DFT results

Task: estimate the r2SCAN+rVV10 result for Co_3 on clean NiAl(110) (lowest-energy structure found, unreacted with the surface) (remark: this method missed its lab check).
Answer: binding energy per atom relative to isolated adatoms (positive = bound) 0.11 eV, energy cost of splitting off one atom as an isolated adatom 0.27 eV and per-atom atomisation energy of the adsorbed cluster into gas-phase atoms, leaving the clean slab 3.75 eV